beta-lithium aluminide, -0.75% biaxial strain parallel to (001) / revPBE / average volume per atom: 16 Å³/atom
orthorhombic TiNbMo₂ [Imm2] / PBE / largest Ti–ligand distance in the first coordination shell: 3.192 Å
L12 TaIr3 [Pm-3m] / PW91 / elastic stiffness coefficient c44: 248.0 GPa / Poisson's ratio (Voigt–Reuss–Hill average): 0.244 / vL (polycrystal): 5.327 km s⁻¹ / polycrystalline transverse sound velocity: 3.098 km s⁻¹ / Debye temperature ΘD from the average sound velocity: 414.1 K
Ta4Nb2N3 [Cm], +2% biaxial strain in the (001) plane, other dimensions held / PET-OMat-S (machine-learned potential) / E(ε) − E(0): 18.77 meV atom⁻¹ / average in-plane normal stress (+ tensile, − compressive): 10.56 GPa
GeSi2O6 [C2], -1% uniaxial strain along [100] / PBE / conduction-band effective mass: 0.54 m0
rhombohedral TiSiC₂ [R3m], -1.6% strain applied along the [0001] axis / PET-OMAD-S (machine-learned potential) / lowest ω_opt(Γ) (< 0 if imaginary): 157.1 1/cm
SnSi7 [P-43m] / PBE / calculated bandgap energy: 0.2 eV
trigonal Mg₂Zn₂S₃Se [P3m1] / PBE / E_f: -1.1 eV per atom
CaCdAsI [P-6m2] / SCAN / calculated bandgap energy: 0.0 eV
monoclinic NiPt₃Si₄ [Pm], +3% biaxial strain parallel to (100) / PBE / average volume per atom: 15 Å³/atom
monoclinic In₄BP₅ [Cm] / r²SCAN / lattice parameter a: 13.12 Å / lattice parameter b: 3.960 Å / c-axis length: 9.784 Å / calculated density: 4.638 g/cm³ / avg. NN distance rNN: 2.330 Å / conventional unit-cell parameter β: 118.3 degrees
tetragonal Zn₂TeSe [P4̄m2], +0.5% biaxial strain parallel to (100) / PBE (remark: doubtful) / low-frequency dielectric constant: 12